Simulation summary

At the r2SCAN+DMFT at 600 K with a fixed double counting, paramagnetic, with an assumed rate for phonons level, YFe₅B₂ (P4/mmm, No. 123) (double counting: fixed, bands: r2scan, kelvin: 600) shows a DMFT-calculated specific electrical resistance at 600 K of 97 μΩ·cm and a thermopower S (DMFT, PM phase, 600 K) of -4 μV/K.
According to r2SCAN+DMFT at 600 K with a fixed double counting, paramagnetic, with an assumed rate for phonons, Mn₄C (Pm3̄m, No. 221) has a DMFT-calculated specific electrical resistance at 600 K of 203 μΩ·cm and a S (DMFT, 600 K) of -0.7 μV/K.
At the r2SCAN+DMFT at 600 K with a fixed double counting, paramagnetic, with an assumed rate for phonons level, MnFe₁₄Ge (Cmmm, No. 65) shows a DMFT-calculated specific electrical resistance at 600 K of 92 μΩ·cm and a thermopower S (DMFT, PM phase, 600 K) of 1 μV/K.
At the r2SCAN+DMFT at 600 K with a fixed double counting, paramagnetic, with an assumed rate for phonons level, antiperovskite tetracobalt nitride shows a DMFT-calculated specific electrical resistance at 600 K of 60 μΩ·cm and a S (DMFT, 600 K) of -6.4 μV/K.
According to r2SCAN+DMFT at 600 K, paramagnetic, with an assumed rate for phonons, Sc2Ti2N3 (R-3m) (double counting: following, bands: r2scan, kelvin: 600) (remark: with mostly assumed scattering) has a DMFT-calculated specific electrical resistance at 600 K of 77 μΩ·cm and a S (DMFT, 600 K) of -32.9 μV/K.
At the r2SCAN+DMFT at 600 K with a fixed double counting, paramagnetic, with an assumed rate for phonons level, YCo3Ni2 (P6/mmm) (remark: with mostly assumed scattering) shows a DMFT-calculated specific electrical resistance at 600 K of 52 μΩ·cm.
At the r2SCAN+DMFT at 600 K, paramagnetic, with an assumed rate for phonons level, bilayer ruthenate Ca₃Ru₂O₇ shows a DMFT-calculated specific electrical resistance at 600 K of 543 μΩ·cm.
According to r2SCAN+DMFT at 600 K with a fixed double counting, paramagnetic, with an assumed rate for phonons, Fe₇Ga₃ (C2/m, No. 12) has a DMFT-calculated specific electrical resistance at 600 K of 125 μΩ·cm and a S (DMFT, 600 K) of -2.7 μV/K.
At the r2SCAN+DMFT at 600 K with a fixed double counting, paramagnetic, with an assumed rate for phonons level, MnPt₆Cu (Fm3̄m, No. 225) (remark: with mostly assumed scattering) shows a DMFT-calculated specific electrical resistance at 600 K of 26 μΩ·cm and a S (DMFT, 600 K) of 12.9 μV/K.
According to r2SCAN+DMFT at 600 K with a fixed double counting, paramagnetic, with an assumed rate for phonons, Mn₆Co₅Ge (Pmmm, No. 47) (double counting: fixed, bands: r2scan, kelvin: 600) has a DMFT-calculated specific electrical resistance at 600 K of 144 μΩ·cm and a thermopower S (DMFT, PM phase, 600 K) of 6 μV/K.
At the r2SCAN+DMFT at 600 K with a fixed double counting, paramagnetic, with an assumed rate for phonons level, MnFe₂Ga₃ (C2/m, No. 12) (double counting: fixed, bands: r2scan, kelvin: 600) shows a DMFT-calculated specific electrical resistance at 600 K of 165 μΩ·cm and a thermopower S (DMFT, PM phase, 600 K) of -2 μV/K.
According to r2SCAN+DMFT at 600 K with a fixed double counting, paramagnetic, with an assumed rate for phonons, Mn₃Fe (Immm, No. 71) (double counting: fixed, bands: r2scan, kelvin: 600) has a DMFT-calculated specific electrical resistance at 600 K of 69 μΩ·cm and a S (DMFT, 600 K) of -0.5 μV/K.
At the r2SCAN+DMFT at 600 K with a fixed double counting, paramagnetic, with an assumed rate for phonons level, DyV₂Fe₁₀ (Immm, No. 71) shows a DMFT-calculated specific electrical resistance at 600 K of 92 μΩ·cm.
At the r2SCAN+DMFT at 600 K with a fixed double counting, paramagnetic, with an assumed rate for phonons level, C14 MoFe₂ shows a DMFT-calculated specific electrical resistance at 600 K of 59.4 μΩ·cm.
According to r2SCAN+DMFT at 600 K with a fixed double counting, paramagnetic, with an assumed rate for phonons, Gd₂Fe₁₇C₃ (R3̄m, No. 166) has a DMFT-calculated specific electrical resistance at 600 K of 105 μΩ·cm and a S (DMFT, 600 K) of -1.3 μV/K.
According to r2SCAN+DMFT at 600 K with a fixed double counting, paramagnetic, with an assumed rate for phonons, FeCo₅Ga₂ (P4/mmm, No. 123) (double counting: fixed, bands: r2scan, kelvin: 600) has a DMFT-calculated specific electrical resistance at 600 K of 169 μΩ·cm and a thermopower S (DMFT, PM phase, 600 K) of -12 μV/K.